Calculated properties

crystal & space group & theory & result \\
\hline
In$_{8}$Cu & I4/mmm & DFT-r2SCAN & Cu 3d orbital occupancy per atom 9.8; DOS-weighted average of E − E$_{F}$ over occupied Cu 3d states -2.66 eV; In 5s orbital occupancy per atom 1.3; DOS-weighted average of E − E$_{F}$ over occupied In 5s states -4.63 eV; In 5p orbital occupancy per atom 1.8; DOS-weighted average of E − E$_{F}$ over occupied In 5p states -3.71 eV \\
Ga$_{12}$ScY$_{3}$ & P4/mmm & DFT-r2SCAN & Y 4d orbital occupancy per atom 2.5; DOS-weighted average of E − E$_{F}$ over occupied Y 4d states -2.72 eV; Sc 3d orbital occupancy per atom 2.0; DOS-weighted average of E − E$_{F}$ over occupied Sc 3d states -2.18 eV; Ga 4s orbital occupancy per atom 1.1; DOS-weighted average of E − E$_{F}$ over occupied Ga 4s states -6.15 eV \\